Al<sub>2</sub>Cu [I4/mcm], V_Cu–F complex, F in 2-fold Al coordination / RPBE on rescaled r²SCAN geometries (remark: not checked against measurements; a site further from the vacancy may bind it more) / E<sub>b</sub> of interstitial F to the vacancy (no ZPE, E<sub>b</sub> > 0 for attraction): -0.07 eV / F–vacancy binding energy (relative to interstitial F, positive for attraction, with r2SCAN ZPE correction): -0.07 eV
Pt5Ga3 [Cmmm], r2SCAN structure, axes c < a < b / r²SCAN + SOC + Boltzmann transport with a constant mean free path (remark: not checked against measurements; the lattice has imaginary phonons at 295 K in one or more functionals) / transverse orbital magnetoresistance Δρ/ρ at Bλ = 100 T nm (averaged over three axes): 0.98 % / transverse orbital magnetoresistance Δρ/ρ at Bλ = 1000 T nm (averaged over three axes): 29 % / three-axis-averaged longitudinal orbital magnetoresistance at Bλ = 100 T·nm: 0.61 % / three-axis-averaged longitudinal orbital magnetoresistance at Bλ = 1000 T·nm: 19 %
a-GaZnO (Ga:Zn = 5:1), Ga atom (bonded to 4 O; 2.34 Å from the defect) at interstitial H (charge +1; as a hydroxyl; nearest metals Ga at 2.3 Å, Ga at 2.4 Å, Zn at 2.4 Å, Ga at 2.7 Å and Ga at 2.8 Å) / LAK on r²SCAN geometries (remark: such values missed their lab check; a learned potential made the glass) / ⁷¹Ga quadrupolar coupling constant C_Q: -13.5 MHz
bixbyite Sc<sub>2</sub>O<sub>3</sub>, H in an interstitial position (H<sub>i</sub>), most stable geometry for each charge state / HSE06 hybrid DFT (remark: not checked against measurements) / charge-state +1 relaxation volume, Fermi level pinned to the valence band edge: 2.6 Å^3 / relaxation volume of the defect with charge +1, electron chemical potential at the CBM: 3.9 Å^3 / lower bound over defect orientations of the formation energy change per unit tensile biaxial strain in the (001) plane, charge +1, Fermi level at VBM: -51 meV/% / biaxial strain coefficient of the defect formation energy ((001) plane, tensile positive), highest value over all orientations, charge state +1, Fermi energy at the valence-band edge: 3 meV/% / rate of change of the formation energy with uniaxial-stress tensile strain along [110], q = +1, Fermi energy at the valence band edge, lowest value over orientations: -28 meV/% / upper limit over orientations of the formation energy vs. tensile strain slope, uniaxial stress along [110], charge +1, Fermi energy at the valence band edge: 10 meV/%